DFT results

At the r²SCAN level, YAgSe2 [C2/m] (-1.5% biaxial strain in the (100) plane) shows a largest Ag–ligand distance in the first coordination shell of 2.967 Å and an out-of-plane strain ε⊥ for the (100) orientation of 1.172 %.
At the r²SCAN level, PbAg2GeO4 [I222] shows a largest Ag–ligand distance in the first coordination shell of 2.369 Å.
At the r²SCAN level, Pd4Ag5 [Immm] ((100) in-plane biaxial strain of -1.5%) shows a largest Ag–ligand distance in the first coordination shell of 2.900 Å and an out-of-plane strain ε⊥ for the (100) orientation of 1.589 %.
According to r²SCAN+D3(BJ), AgC4N3 [Ima2] ((010) in-plane biaxial strain of +1.6%) has a largest Ag–ligand distance in the first coordination shell of 2.244 Å and an out-of-plane strain ε⊥ for the (010) orientation of -3.087 %.
At the r²SCAN level, AgCu4NiSn2 [Pm] (+1% biaxial strain in the (010) plane) shows a largest Ag–ligand distance in the first coordination shell of 2.938 Å and an out-of-plane strain ε⊥ for the (010) orientation of -0.921 %.
At the r²SCAN level, AgTiSnS4 [Imma] (-1% uniaxial strain along [001]) shows a largest Ag–ligand distance in the first coordination shell of 2.521 Å and a strain averaged over the two transverse directions of 0.411 %.
At the HSE level, Ag2Zn2AlGaSe6 [P1] shows a largest Ag–ligand distance in the first coordination shell of 2.668 Å.
At the r²SCAN level, CuAgCdGeSe2Te2 [P1] (uniaxially strained by -1% along [010]) shows a largest Ag–ligand distance in the first coordination shell of 2.768 Å and a strain averaged over the two transverse directions of 0.420 %.
According to GGA-PBEsol, Mn4Pt2CuAg [C222] has a largest Ag–ligand distance in the first coordination shell of 2.724 Å.
At the r²SCAN level, Ag2PdO2 [Immm] (-1% biaxial strain in the (010) plane) shows a largest Ag–ligand distance in the first coordination shell of 2.296 Å and an out-of-plane strain ε⊥ for the (010) orientation of 0.783 %.
According to r²SCAN, Ag4Au4Al [Cm] ((001) in-plane biaxial strain of +2%) has a largest Ag–ligand distance in the first coordination shell of 3.063 Å and an out-of-plane strain ε⊥ for the (001) orientation of -3.057 %.
At the r²SCAN level, Ni2AgS4 [P2/m] ((001) in-plane biaxial strain of -0.8%) shows a largest Ag–ligand distance in the first coordination shell of 2.553 Å and an out-of-plane strain ε⊥ for the (001) orientation of 0.958 %.
At the HSE level, Ag2CO3 [P21/m] (-1% uniaxial strain along [001]) shows a largest Ag–ligand distance in the first coordination shell of 2.458 Å.
At the r²SCAN level, Ni3AgSb2Bi [Cm] (+0.75% uniaxial strain along [001]) shows a largest Ag–ligand distance in the first coordination shell of 3.357 Å and a strain averaged over the two transverse directions of -0.277 %.
At the r²SCAN level, Ba3Ag3AuIn2 [Cm] ((100) in-plane biaxial strain of +0.5%) shows a largest Ag–ligand distance in the first coordination shell of 3.615 Å and an out-of-plane strain ε⊥ for the (100) orientation of -0.497 %.
At the r²SCAN level, W2CoAg [Pmm2] (at 2 gigapascals) shows a largest Ag–ligand distance in the first coordination shell of 2.861 Å and a volume strain εV of -0.800 %.
At the r²SCAN level, AgCu2In5 [Cm] ((001) in-plane biaxial strain of -1.6%) shows a largest Ag–ligand distance in the first coordination shell of 3.111 Å and an out-of-plane strain ε⊥ for the (001) orientation of 3.274 %.
At the HSE06+D3 level, AgAuCl4 [C2/m] (uniaxially strained by +3% along [001]) shows a largest Ag–ligand distance in the first coordination shell of 2.698 Å and a strain averaged over the two transverse directions of -0.816 %.
At the r²SCAN level, Li3Ag2Cu [Amm2] shows a largest Ag–ligand distance in the first coordination shell of 2.874 Å.
At the r²SCAN level, Ag2GeSTe2 [Cmc21] (uniaxially strained by +0.8% along [100]) shows a largest Ag–ligand distance in the first coordination shell of 2.888 Å and a strain averaged over the two transverse directions of -0.299 %.
According to r²SCAN, La2Pt3Ag3 [Amm2] ((001) in-plane biaxial strain of +2.4%) has a largest Ag–ligand distance in the first coordination shell of 3.486 Å and an out-of-plane strain ε⊥ for the (001) orientation of -3.359 %.
According to r²SCAN, Pd5Ag2Cu2Sn3 [Imm2] has a largest Ag–ligand distance in the first coordination shell of 3.152 Å.
According to r²SCAN, weberite-type Ag2Te2O7 has a largest Ag–ligand distance in the first coordination shell of 2.803 Å.